Crystal  Symmetry  Case  Method  Remark  Result
Si₃N₄  -  primary N recoil, β-Si₃N₄ lattice, site on a triad axis, 3-fold coordinated by Si, cell size 182 atoms, temperature 0 K, recoil misaligned from [-1010] by ca. 3° and aimed 50° off a bonded neighbour, Si atom at a lateral offset of 1.3 Å and a forward distance of 1.1 Å  r²SCAN molecular dynamics  -  maximum displacement of the primary knock-on atom after a recoil of 18.8 eV 2.76 Å
WSe₂  -  primary Se recoil, 2H, bonded to 3 W, 150 atoms at 0 K, r2SCAN+rVV10 lattice, kick [0.7 0.3 -1 0.48], 31° off bond, 0.9 Å impact parameter with the Se atom 4.6 Å ahead  r²SCAN molecular dynamics  -  maximum displacement of the primary knock-on atom after a recoil of 42.8 eV 2.92 Å; maximum displacement of the primary knock-on atom after a recoil of 51.4 eV 5.04 Å; maximum displacement of the primary knock-on atom after a recoil of 61.6 eV 5.71 Å; maximum displacement of the primary knock-on atom after a recoil of 67.5 eV 6.03 Å; maximum displacement of the primary knock-on atom after a recoil of 74 eV 6.14 Å
Si₂N₂O  -  primary Si recoil, in sinoite (c < b < a), an atom bonded to 3 N and 1 O in a 200-atom cell at 0 K, recoiling along [-0.25 0.69 1], 46° off-bond, 0.5 Å from the O atom 3.3 Å ahead  r²SCAN molecular dynamics  -  maximum displacement of the primary knock-on atom after a recoil of 35.7 eV 2.81 Å; maximum displacement of the primary knock-on atom after a recoil of 42.8 eV 2.95 Å; maximum displacement of the primary knock-on atom after a recoil of 46.9 eV 3.05 Å; maximum displacement of the primary knock-on atom after a recoil of 51.4 eV 3.08 Å
Sb2Te3  -  recoiling Sb atom, tetradymite structure, bonded to 6 Te, 140-atom cell at 0 K, at r2SCAN+rVV10's lattice, kicked about 3° off the line of one of its bonds, towards that neighbour, 3° from pointing at a bonded neighbour, 54° from the c axis, on a line that passes 0.1 Å from the Te atom 3.0 Å ahead  r²SCAN molecular dynamics  -  maximum displacement of the primary knock-on atom after a recoil of 6.91 eV 1.06 Å; maximum displacement of the primary knock-on atom after a recoil of 8.29 eV 1.12 Å; maximum displacement of the primary knock-on atom after a recoil of 9.95 eV 1.17 Å; maximum displacement of the primary knock-on atom after a recoil of 11.9 eV 1.23 Å; maximum displacement of the primary knock-on atom after a recoil of 13.1 eV 1.26 Å; maximum displacement of the primary knock-on atom after a recoil of 14.3 eV 1.29 Å
GaSb  F-43m  primary Ga recoil, primary knock-on atom with 4 bonds to antimony, 0 K simulation cell of 144 atoms, launched roughly 3° off [111] and 3° from head-on toward a bonded neighbor, launch line passing 0.1 Å from the antimony atom 2.6 Å ahead  r²SCAN molecular dynamics  the pseudopotentials are a few % off in the closest collision  maximum displacement of the primary knock-on atom after a recoil of 13.1 eV 2.38 Å; maximum displacement of the primary knock-on atom after a recoil of 14.3 eV 5.52 Å
GaP  F-43m  primary Ga recoil, 4-fold coordinated by P, 144 atoms in the cell, 0 K, knock-on direction ≈3° from [110] and 38° from an outward bond vector, Ga atom 3.9 Å ahead and 0.2 Å off that line  r²SCAN molecular dynamics  -  maximum displacement of the primary knock-on atom after a recoil of 6.91 eV 2.02 Å; maximum displacement of the primary knock-on atom after a recoil of 8.29 eV 2.26 Å; maximum displacement of the primary knock-on atom after a recoil of 9.95 eV 2.53 Å; maximum displacement of the primary knock-on atom after a recoil of 11.9 eV 2.90 Å; maximum displacement of the primary knock-on atom after a recoil of 13.1 eV 3.20 Å; maximum displacement of the primary knock-on atom after a recoil of 14.3 eV 4.82 Å